DFT results

surface of amorphous HfO2, initially clean, with HF adsorbed at an areal density of 15.1 nm⁻², periodic surface cell, 1.20 nm² in area
functional: HSE06//r2SCAN+rVV10
remark: a rebuilt layer, which a real surface needn't reach; one patch of a glass that a learned potential made
valence-band maximum (VBM) of the upper half-slab on the absolute vacuum scale: -8.27 eV
local LUMO energy in the slab's upper half (vacuum level as zero): -2.64 eV

AlN (10-10) surface, bare before adsorption, with 19.4 × 10¹⁴ H atoms/cm² adsorbed, periodic surface cell, 0.93 nm² in area
functional: HSE06//r2SCAN+rVV10
remark: a rebuilt layer, which a real surface needn't reach
valence-band maximum (VBM) of the upper half-slab on the absolute vacuum scale: -7.49 eV

otherwise clean, siloxane-terminated (0001) surface of α-quartz SiO2 at an adsorbed HBr coverage of 1.4 nm⁻², periodic surface cell, 1.44 nm² in area
functional: r2SCAN+rVV10
remark: a rebuilt layer, which a real surface needn't reach
valence-band maximum (VBM) of the upper half-slab on the absolute vacuum scale: -8.07 eV
local LUMO energy in the slab's upper half (vacuum level as zero): -2.03 eV

Cl-terminated Si0.5Ge0.5(100)-(2×1) (one Cl per dimer atom) after adsorption of 1.6 O atoms/nm², periodic surface cell, 1.23 nm² in area
functional: r2SCAN+rVV10
remark: a rebuilt layer, which a real surface needn't reach; one random arrangement of the alloy; this method missed its lab check on level shifts
valence-band maximum (VBM) of the upper half-slab on the absolute vacuum scale: -6.36 eV
local LUMO energy in the slab's upper half (vacuum level as zero): -4.89 eV

OH/H2O-terminated GaN(0001) (3:1, one ligand on every top Ga) after OH-to-F exchange at 2.9 sites/nm², periodic surface cell, 1.05 nm² in area
functional: r2SCAN+rVV10
remark: the polar slab has an unscreened field; the starting surface has a lower form
valence-band maximum (VBM) of the upper half-slab on the absolute vacuum scale: -6.98 eV
local LUMO energy in the slab's upper half (vacuum level as zero): -3.48 eV

restructured bare (0001)-oriented beta-Si3N4 surface after exchanging 2.7 × 10¹⁴ N atoms/cm² for 3 Cl apiece, periodic surface cell, 1.50 nm² in area
functional: r2SCAN+rVV10
remark: a rebuilt layer, which a real surface needn't reach
valence-band maximum (VBM) of the upper half-slab on the absolute vacuum scale: -6.30 eV
local LUMO energy in the slab's upper half (vacuum level as zero): -2.39 eV

hydroxylated anatase TiO2(001) with 4.7 μ1-OH per nm², periodic surface cell, 1.28 nm² in area
functional: HSE06//r2SCAN+rVV10
valence-band maximum (VBM) of the upper half-slab on the absolute vacuum scale: -8.77 eV
local LUMO energy in the slab's upper half (vacuum level as zero): -4.80 eV

initially bare MgO(100) surface at HBr coverage of 11.4 nm⁻², periodic surface cell, 1.41 nm² in area
functional: HSE06//r2SCAN+rVV10
remark: a rebuilt layer, which a real surface needn't reach
valence-band maximum (VBM) of the upper half-slab on the absolute vacuum scale: -7.75 eV
local LUMO energy in the slab's upper half (vacuum level as zero): -2.77 eV

pre-fluorinated wurtzite ZnO(10-10) (rearranged, F-bearing) that has lost 4.5 O/nm² and gained 2 F in place of each lost atom, periodic surface cell, 1.34 nm² in area
functional: HSE06//r2SCAN+rVV10
remark: a rebuilt layer, which a real surface needn't reach
valence-band maximum (VBM) of the upper half-slab on the absolute vacuum scale: -8.46 eV
local LUMO energy in the slab's upper half (vacuum level as zero): -5.06 eV

rearranged OH-terminated amorphous InGaZnO4 with 3.4 OH/nm² replaced by Cl, periodic surface cell, 1.16 nm² in area
functional: r2SCAN+rVV10
remark: a rebuilt layer, which a real surface needn't reach; one patch of a glass that a learned potential made
valence-band maximum (VBM) of the upper half-slab on the absolute vacuum scale: -7.13 eV
local LUMO energy in the slab's upper half (vacuum level as zero): -4.95 eV

α-Al2O3(0001) (initially bare) at a coverage of 7.3 HF/nm², periodic surface cell, 1.37 nm² in area
functional: r2SCAN+rVV10
remark: a rebuilt layer, which a real surface needn't reach
valence-band maximum (VBM) of the upper half-slab on the absolute vacuum scale: -7.90 eV
local LUMO energy in the slab's upper half (vacuum level as zero): -1.91 eV

fluorinated β-Ga2O3(010) (rearranged, terminal + bridging F) with 2.9 HF/nm² adsorbed, periodic surface cell, 1.37 nm² in area
functional: r2SCAN+rVV10
remark: a rebuilt layer, which a real surface needn't reach
valence-band maximum (VBM) of the upper half-slab on the absolute vacuum scale: -8.39 eV
local LUMO energy in the slab's upper half (vacuum level as zero): -5.02 eV

hydroxylated monoclinic ZrO2(-111), with 4.5 bridging OH per nm², after replacing 0.8 OH per nm² by Cl, 1.33 nm² cell
functional: HSE06//r2SCAN+rVV10
valence-band maximum (VBM) of the upper half-slab on the absolute vacuum scale: -7.41 eV
local LUMO energy in the slab's upper half (vacuum level as zero): -2.04 eV

4H-SiC(0001), with one H on each top Si atom, after adsorbing 6.1 HF per nm², periodic surface cell, 0.98 nm² in area
functional: r2SCAN+rVV10
remark: a rebuilt layer, which a real surface needn't reach; on the hexagonally stacked one of this polytype's two terraces; this method missed its lab check on level shifts
valence-band maximum (VBM) of the upper half-slab on the absolute vacuum scale: -7.26 eV
local LUMO energy in the slab's upper half (vacuum level as zero): -4.04 eV

silicon (111), monolayer hydrogen-terminated (one H per top Si atom), after 2.6 H per nm² are replaced by fluorine, periodic surface cell, 1.15 nm² in area
functional: HSE06//r2SCAN+rVV10
remark: r2SCAN+rVV10 missed its lab check on level shifts
valence-band maximum (VBM) of the upper half-slab on the absolute vacuum scale: -5.78 eV
local LUMO energy in the slab's upper half (vacuum level as zero): -4.10 eV

initially clean Ge(100)-p(2×2) with buckled dimers after adsorption of 0.8 HBr molecules per nm², periodic surface cell, 1.28 nm² in area
functional: r2SCAN+rVV10
remark: this method missed its lab check on level shifts
valence-band maximum (VBM) of the upper half-slab on the absolute vacuum scale: -5.23 eV
local LUMO energy in the slab's upper half (vacuum level as zero): -4.75 eV